Calculated properties

## double perovskite La2NiPtO6
r²SCAN+U results
high-frequency edge of the phonon DOS: 650 cm^-1
average phonon frequency: 310 cm^-1
equivalent Debye temperature for the first phonon frequency moment: 594 K
widest phononic band gap: 46 cm^-1
zero-point energy: 57.6 meV per atom
specific heat at constant volume at 298 K: 0.322 J/(g K)